DFT results

orthorhombic PdMgCsF5 (Cmcm)
functional: r²SCAN+rVV10
shear modulus: 39 GPa
Young's modulus: 100 GPa

orthorhombic CrPt2O6 (Pmn21)
functional: r²SCAN+U
shear modulus: 80 GPa
Young's modulus: 208 GPa

hexagonal GaZnSr (P63/mmc)
functional: r2SCAN meta-GGA
shear modulus: 22 GPa
Young's modulus: 55 GPa

ε-FeO(OH) (Pmn21)
functional: r²SCAN+rVV10
shear modulus: 89 GPa
Young's modulus: 221 GPa

tetragonal ZrScAsP (P4/mmm)
functional: r2SCAN meta-GGA
shear modulus: 75 GPa
Young's modulus: 185 GPa

tetragonal TiLaLiO4 (P4/nmm)
functional: r2SCAN meta-GGA
shear modulus: 60 GPa
Young's modulus: 155 GPa

rhombohedral Nb2Sc3Li3C4 (R-3m)
functional: r2SCAN meta-GGA
shear modulus: 37 GPa
Young's modulus: 92 GPa

hexagonal Cu3Os5 (P-6m2)
functional: r2SCAN meta-GGA
shear modulus: 137 GPa
Young's modulus: 354 GPa

hexagonal V2SnTi3S4 (P-6m2)
functional: DFT (PBE)
shear modulus: 74 GPa
Young's modulus: 183 GPa

rhombohedral SnRe2W2Ta5 (R-3m)
functional: r2SCAN meta-GGA
shear modulus: 101 GPa
Young's modulus: 268 GPa

orthorhombic BeLi4N2 (Immm)
functional: r2SCAN meta-GGA
shear modulus: 26 GPa
Young's modulus: 66 GPa

MnSiB (Cmcm)
functional: r2SCAN meta-GGA
shear modulus: 134 GPa
Young's modulus: 320 GPa